When a neutral silicon-site vacancy (VSi) in Ir$_2$CaSi (No. 141) (32-atom cell) is calculated with DFT-r2SCAN, the average DOS within approximately ±0.4 eV of the Fermi level is 0.506 states/eV per atom. We ran DFT-HSE06 on cadmium substituting for platinum (CdPt) (site 2 of 2) in Ni3Ti-type Pt$_3$Ti (8.33% Cd) and found that its average DOS within approximately ±0.4 eV of the Fermi level is 0.373 states/eV per atom. When neutral antisite germanium on the silicon sublattice (GeSi) in Ni$_4$Sc$_3$Ge$_2$Si$_2$ (No. 71) (33-atom cell) is calculated with DFT-PBEsol, the average DOS within approximately ±0.4 eV of the Fermi level is 0.523 states/eV per atom. When silicon substituting for germanium (SiGe) in Ni$_9$Ge$_2$As (No. 123) (1 in 8) is calculated with r2SCAN+SOC (remark: doubtful: the average over energy may be far from the value at the Fermi level itself, and can even change the other way), the average DOS within approximately ±0.4 eV of the Fermi level is 0.640 states/eV per atom. We ran DFT (LDA) on CaCu2Ge (P63/mmc) and found that its average DOS within approximately ±0.4 eV of the Fermi level is 0.364 states/eV per atom. When Ga substituting for C (next to 3 C) in GeSiC3 (Imm2) (1 in 30) is calculated with HSEsol, the average DOS within approximately ±0.4 eV of the Fermi level is 0.068 states/eV per atom. When gallium substituting for platinum (GaPt) in L12 AgPt$_3$ (No. 221) (3.7% Ga) is calculated with DFT-HSE06, the average DOS within approximately ±0.4 eV of the Fermi level is 0.575 states/eV per atom. We ran HSE03 on neutral antisite magnesium on the palladium sublattice (MgPd) in CuPdZrMg (No. 216) (32-atom cell) and found that its average DOS within approximately ±0.4 eV of the Fermi level is 0.564 states/eV per atom. We ran DFT-r2SCAN on TaSi$_3$Ge$_4$ (No. 215) and found that its average DOS within approximately ±0.4 eV of the Fermi level is 0.479 states/eV per atom and its ΔE$_{mix}$ vs. F$\bar{4}$3m SiGe and F$\bar{4}$3m TaGe is 153.5 meV atom⁻¹. When neutral antisite titanium on the hafnium sublattice (TiHf) (site 3 of 3) in TiHf$_5$N$_6$ (No. 10) (24-atom cell) is calculated with DFT-PBEsol, the average DOS within approximately ±0.4 eV of the Fermi level is 0.341 states/eV per atom. We ran DFT-r2SCAN on sodium substituting for strontium (NaSr) in SnPt$_3$Sr$_2$ (No. 166) (1 in 8) and found that its average DOS within approximately ±0.4 eV of the Fermi level is 0.401 states/eV per atom. We ran DFT-PBEsol on neutral antisite niobium on the cobalt sublattice (NbCo) in CoNb$_3$ (No. 223) (32-atom cell) and found that its average DOS within approximately ±0.4 eV of the Fermi level is 1.032 states/eV per atom. We ran DFT-PBEsol on titanium substituting for scandium (TiSc) (next to 3 Ga, 1 Ni, 4 Ru and 6 Sc) in GaNiRu$_2$Sc$_4$ (No. 166) (1 in 16) and found that its average DOS within approximately ±0.4 eV of the Fermi level is 0.550 states/eV per atom. When Si substituting for C (next to 5 Hf and 1 Mo) in Hf3MoC4 (P-1) (1 in 16) is calculated with r2SCAN+SOC, the average DOS within approximately ±0.4 eV of the Fermi level is 0.328 states/eV per atom. We ran DFT-r2SCAN on Ni$_3$PtCo$_2$ (No. 12) and found that its average DOS within approximately ±0.4 eV of the Fermi level is 0.991 states/eV per atom, its electron spin polarization in an energy window around E$_F$ is -70.35 % and its largest atomic spin magnetic moment is 2.002 μ_B. We ran DFT-HSE06 on iron substituting for tantalum (FeTa) in 2H-tantalum(IV) selenide (No. 194) (1 in 8) and found that its average DOS within approximately ±0.4 eV of the Fermi level is 0.267 states/eV per atom, its electron spin polarization in an energy window around E$_F$ is -22.48 %, its M$_{tot}$ per cell is 3.36 μ_B and its largest atomic spin magnetic moment is 2.849 μ_B. When platinum substituting for chromium (PtCr) in Ir$_3$Cr (No. 221) (25% Pt) is calculated with DFT (LDA), the average DOS within approximately ±0.4 eV of the Fermi level is 0.938 states/eV per atom, the electron spin polarization in an energy window around E$_F$ is 10.38 %, the M$_{tot}$ per cell is 2.288 μ_B and the largest atomic spin magnetic moment is 1.074 μ_B. We ran DFT-HSE06 on neutral antisite iron on the barium sublattice (FeBa) in barium iron tantalate (No. 123) (30-atom cell) (remark: not the ground state) and found that its average DOS within approximately ±0.4 eV of the Fermi level is 0.001 states/eV per atom, its M$_{tot}$ per cell is 19 μ_B and its largest atomic spin magnetic moment is 4.186 μ_B. We ran DFT-HSE06 on a neutral aluminum-site vacancy (VAl) (site 3 of 3) in Al$_3$Co$_4$Sc (No. 123) (32-atom cell) and found that its average DOS within approximately ±0.4 eV of the Fermi level is 0.173 states/eV per atom. We ran r2SCAN+rVV10 on auricupride (Cu$_3$Au) and found that its average DOS within approximately ±0.4 eV of the Fermi level is 0.283 states/eV per atom. When ScSe (P63/mmc) is calculated with DFT-HSE06, the average DOS within approximately ±0.4 eV of the Fermi level is 0.366 states/eV per atom. We ran DFT-HSE06 on Ga substituting for Zn in LaPt2Zn2 (I4/mmm) (10% Ga) and found that its average DOS within approximately ±0.4 eV of the Fermi level is 0.382 states/eV per atom. When Ge substituting for Nb in cubic perovskite BaNbO3 (Pm-3m) (25% Ge) is calculated with OFR2, the average DOS within approximately ±0.4 eV of the Fermi level is 0.299 states/eV per atom. When manganese substituting for chromium (MnCr) in Cr$_4$WHf (No. 216) (1 in 16) is calculated with rMS-RPBEl, the average DOS within approximately ±0.4 eV of the Fermi level is 1.060 states/eV per atom. We ran DFT-PBEsol on neutral antisite gold on the bismuth sublattice (AuBi) in BiSnAg$_2$Au$_2$ (No. 107) (30-atom cell) and found that its average DOS within approximately ±0.4 eV of the Fermi level is 0.348 states/eV per atom. When neutral antisite ruthenium on the platinum sublattice (RuPt) (5-fold site) in Pt$_3$RuCa$_2$Si$_4$ (No. 115) (30-atom cell) is calculated with DFT-PBEsol, the average DOS within approximately ±0.4 eV of the Fermi level is 0.422 states/eV per atom. We ran DFT-r2SCAN on gallium substituting for platinum (GaPt) (11-fold site) in Pt$_2$Ge (No. 157) (1 in 18) and found that its average DOS within approximately ±0.4 eV of the Fermi level is 0.194 states/eV per atom. When neutral antisite rhodium on the cobalt sublattice (RhCo) in CoRhY$_2$C (No. 123) (30-atom cell) is calculated with MS1, the average DOS within approximately ±0.4 eV of the Fermi level is 0.595 states/eV per atom. When antimony substituting for germanium (SbGe) in Ti$_5$Ge$_3$ (No. 162) (1 in 18) is calculated with r2SCAN+SOC, the average DOS within approximately ±0.4 eV of the Fermi level is 0.693 states/eV per atom. When Ni$_2$NbTa$_3$Si$_4$ (No. 8) is calculated with DFT-r2SCAN, the average DOS within approximately ±0.4 eV of the Fermi level is 0.276 states/eV per atom, the isotropic shear modulus μ (Hill approximation) is 141.6 GPa, the Young's modulus (Voigt–Reuss–Hill average) is 352.3 GPa, the ΔE$_{mix}$ vs. Immm Nb$_2$NiSi$_2$ and Immm Ta$_2$NiSi$_2$ is -1.059 meV atom⁻¹, the ν (Hill average) is 0.243 and the longitudinal wave speed c$_L$ in a polycrystal is 6.374 km/s. We ran rev-vdW-DF2 on gold substituting for palladium (AuPd) in Zn$_2$CuPdBa$_4$ (No. 187) (1 in 4) and found that its average DOS within approximately ±0.4 eV of the Fermi level is 0.818 states/eV per atom. When ruthenium substituting for yttrium (RuY) in yttrium hexaboride (No. 221) (1 in 8) is calculated with r2SCAN+SOC, the average DOS within approximately ±0.4 eV of the Fermi level is 0.112 states/eV per atom.